Computed values

AgCu2Sb in P3m1
functional: PW91
E$_{form}$: 0.19 eV per atom

LiAg7 in Fm-3m, +4.5% shear strain between [001] and [110]
functional: DFT (LDA)
remark: doubtful: the k-mesh, or the interpolation on it, may be too coarse
near-Fermi-level density of states (DOS, window half-width ≈ 0.2 eV): 0.285 states/eV per atom